Compound	System	Theory	Remark	Segregation energy from a substitutional site in bulk Al (negative if bound) [eV]
Ti at the Σ5 (210)[001] symmetric tilt grain boundary in fcc Al	substituting for Al 2.9 Å from the boundary plane, one solute atom per 0.89 nm²	DFT (r2SCAN)	this method missed its lab check; may depend on the cell's size	-0.19